First-principles data

According to HSE, rhombohedral CuYSTe (R-3m, rhombohedral) has a computed smallest direct gap of 2.196 eV.
According to HSE, trigonal ordered Mg0.5Cd0.5S (P3m1, trigonal) (uniaxial strain ∥ [1-100]: -1%) has a computed smallest direct gap of 2.838 eV.